When a nitrogen-for-carbon substitution paired with a carbon-site vacancy in zinc-blende SiC (energetically preferred configuration in each charge state) is calculated with r²SCAN (remark: not checked against measurements), the lowest principal value of the elastic dipole (positive if it expands the crystal) (charge +1, Fermi level at the valence band top) is -15.0 eV, the middle principal value of the elastic dipole (positive if it expands the crystal) (charge +1, Fermi level at the valence band top) is -12.9 eV and the highest principal value of the elastic dipole (positive if it expands the crystal) (charge +1, Fermi level at the valence band top) is 8.2 eV.